compound & symmetry & system & theory & result \\
\hline
In$_4$GaAs$_2$Sb$_3$ & Cm & Zn replacing In (site 3 of 4), 1 in every 12 substituted & PBEsol & calculated E$_{gap}$ (HOMO-LUMO) 0.000 eV \\
C15 ScNi$_2$ & - & Fe replacing Ni, 1 in every 16 substituted & PBEsol & N(E) within ~0.4 eV of E$_F$ 0.826 states/eV per atom; spin polarisation of the electronic states near the Fermi level -9.93 %; net magnetic moment of the simulation cell (spin only) 2.263 μ_B; maximum local spin moment 1.923 μ_B \\
LaNi$_2$B$_2$C (100) & I4/mmm & 5.6-Å-thick slab & PBEsol & surface energy γ 2.0 J/m^2 \\
ScZnAlO$_4$ (11-20) & R3m & 6.4-Å-thick slab & PBEsol & E$_{vac}$ − E$_{CBM}$ 3.0 eV \\